Calculated properties

According to r²SCAN, Si on B's site next to interstitial H in h-BN (P63/mmc) (at the measured lattice, charge 0, atom: N with 3 B at 1.45 to 1.46 Å, 2.9 Å from the defect) has a ground-state partial charge on nitrogen from Bader analysis of -2.22 e and a shift in the QTAIM atomic charge of N from its value in the defect-free crystal of 0.00 e.
At the r2SCAN on r2SCAN+rVV10 geometries level, a surface N atom (bonded to 3 Ti, and to In of the adsorbate; level with the adsorbate-free surface's top heavy atom) beside the adsorbed product of the step N-H* + InMe3 → N-InMe2* + CH4 on TiN(111), with a full layer of NH in the places of the next N (coverage 1.08 per nm²) (remark: an idealized termination; the product may have lower forms) shows an initial-state Bader charge of N (no core hole) of -1.52 e and a Bader charge of N with the core hole (hole charge included) of -1.33 e.
According to r2SCAN on r2SCAN+rVV10 geometries, an N atom (in C11H24HfN3; bonded to H, 2 C and Hf; donating an H bond to O) of reacted HfCp(NMe2)3 (turned into C11H24HfN3 (with H from the slab, on Hf and O)) on hydroxylated m-HfO2(001) at a bridging OH coverage of 7.6 nm⁻² (areal coverage of 0.95 per square nanometer) (remark: other products may be lower) has an initial-state Bader charge of N (no core hole) of -1.26 e, a Bader charge of N with the core hole (hole charge included) of -1.23 e and a Bader electrons gained by the adsorbate upon core-hole creation (overestimates the charge transfer) of 0.14.
At the r2SCAN on r2SCAN+rVV10 geometries level, an N atom (bonded to 2 C and Hf; N-C 1.45 Å, N-Hf 2.00 Å) of intact adsorbed HfCp(NMe2)3 on F-terminated Si(100)-(2×1) (one F per dimer atom) (areal coverage of 0.85 per square nanometer) (remark: partly dissociated, with a bond stretched by over 18%; at best metastable, as a reacted form is lower) shows an initial-state Bader charge of N (no core hole) of -1.24 e, a Bader charge of N with the core hole (hole charge included) of -1.18 e and a Bader electrons gained by the adsorbate upon core-hole creation (overestimates the charge transfer) of 0.11.
At the r²SCAN level, the Li_{Ga}–Sn_{Ga} center in wurtzite GaN (charge -1, atom: N with 2 Ga at 1.90 Å, 1 Sn at 1.99 Å and 1 Li at 2.05 Å, 2.0 Å from the defect) shows a ground-state partial charge on nitrogen from Bader analysis of -1.61 e and a shift in the QTAIM atomic charge of N from its value in the defect-free crystal of 0.00 e.
At the r²SCAN level, Ge on Si's site next to Hf on Si's site in beta-Si3N4 (P63/m) (charge -2, atom: N with 1 Si at 1.65 Å, 1 Hf at 1.92 Å and 1 Ge at 1.93 Å, 1.8 Å from the defect) shows a ground-state partial charge on nitrogen from Bader analysis of -1.88 e and a shift in the QTAIM atomic charge of N from its value in the defect-free crystal of 0.45 e.
At the r2SCAN on r2SCAN+rVV10 geometries level, an N atom (in NH4, which has no bond to the surface; bonded to 4 H; donating 3 H bonds to S) of reacted NH3 (turned into NH4 (with H from the slab, with no bond to the surface)) on zinc-blende ZnS(110) with a monolayer of H2S (one per top-layer Zn) that is one-third dissociated to SH and H (areal coverage of 0.82 per square nanometer) (remark: the surface is metastable, as it has a lower form; other products may be lower) shows an initial-state Bader charge of N (no core hole) of -1.27 e, a Bader charge of N with the core hole (hole charge included) of -1.32 e and a Bader electrons gained by the adsorbate upon core-hole creation (overestimates the charge transfer) of 0.35.
According to r2SCAN on r2SCAN+rVV10 geometries, an N atom (in a molecule with no bond to the surface; bonded to 2 C and Mo; accepting an H bond from O; one of 2 alike) of intact adsorbed Mo(NtBu)2(NMe2)2 on OH-terminated α-cristobalite SiO2(101) bearing 4.9 single Si–OH groups per square nanometer (areal coverage of 0.61 per square nanometer) has an initial-state Bader charge of N (no core hole) of -1.21 e, a Bader charge of N with the core hole (hole charge included) of -1.16 e, a Bader electrons gained by the adsorbate upon core-hole creation (overestimates the charge transfer) of 0.07 and a range of initial-state N 1s core-level shifts among like atoms (max − min) of 0.15 eV.
According to r2SCAN on r2SCAN+rVV10 geometries, an N atom (bonded to 2 C and Zr, and to Ga of the surface) of intact adsorbed ZrCp(NMe2)3 on bare GaAs(110) (coverage 0.74 per nm²) has an initial-state Bader charge of N (no core hole) of -1.28 e, a Bader charge of N with the core hole (hole charge included) of -1.21 e and a Bader electrons gained by the adsorbate upon core-hole creation (overestimates the charge transfer) of 0.27.
At the r²SCAN level, the Ga_{Al}–Si_{Al} center in wurtzite AlN (charge +1, atom: N with 1 Si at 1.77 Å, 2 Al at 1.93 to 1.94 Å and 1 Ga at 2.00 Å, 1.8 Å from the defect) shows a ground-state partial charge on nitrogen from Bader analysis of -2.22 e and a shift in the QTAIM atomic charge of N from its value in the defect-free crystal of 0.19 e.
According to r²SCAN, N bound to the W vacancy in hexagonal WC (P-6m2) (N environment: 5 W + 1 C, off-lattice host C) has a QTAIM atomic charge q(N) of -1.42 e and a volume of the N atom's Bader basin of 10.2 Å3.
According to r2SCAN on r2SCAN+rVV10 geometries, an N atom (bonded to 2 C and Si, and to Ta of the surface) of intact adsorbed SiMe3(NMe2) on bare Ta(110) (coverage 0.81 per nm²) has an initial-state Bader charge of N (no core hole) of -1.48 e, a Bader charge of N with the core hole (hole charge included) of -1.32 e and a Bader electrons gained by the adsorbate upon core-hole creation (overestimates the charge transfer) of 0.39.
According to r2SCAN on r2SCAN+rVV10 geometries, an N atom (in C6H18N3Si; bonded to 2 C and Si, and to Pt of the surface; one of 2 alike) of reacted SiH(NMe2)3 (split into C6H18N3Si (on Pt) and H (on Pt)) on clean (111) surface of platinum (areal coverage of 0.94 per square nanometer) (remark: other products may be lower) has an initial-state Bader charge of N (no core hole) of -1.37 e, a Bader charge of N with the core hole (hole charge included) of -1.27 e and a Bader electrons gained by the adsorbate upon core-hole creation (overestimates the charge transfer) of 0.68.